Simulation summary

* MgRhF6 [C2/m]: HSE06 calculated band gap 2.19 eV
* Sn₃Pt₄YBa₂ [P-4m2]: r²SCAN states at Fermi level with spin-orbit coupling 0.49 per eV per atom
* Sc3BS6 [Cmc21]: r2SCAN shifted to the HSE06 gap calculated onset above band gap 0.20 eV, onset of direct absorption at 10 per μm 3.09 eV, direct absorption at 589 nm 0.00 per μm, efficiency of an ideal solar cell 0.5 μm thick by direct absorption 9.8 %
* PtLa₆Se₅ [C2/m]: r2SCAN+rVV10 mean Bader basin volume (La) 23.1 Å³, mean Bader basin volume (Pt) 36.4 Å³, mean Bader basin volume (Se) 32.7 Å³
* C₁₂H₆CdF₂N₂O₄ [C2/c]: r2SCAN+rVV10 (remark: elastically unstable) elastic constant (C46) -1.5 GPa
* Hg₃NaF₈ [Pm-3m]: HSE06 calculated gap of one spin 4.00 eV
* CrCoTe₄ [P2/m]: r2SCAN+rVV10 elastic constant (C46) 7.8 GPa
* AlZr₄Ge [I422]: r²SCAN mean Bader basin volume (Zr) 19.4 Å³, mean Bader basin volume (Al) 20.1 Å³, mean Bader basin volume (Ge) 25.2 Å³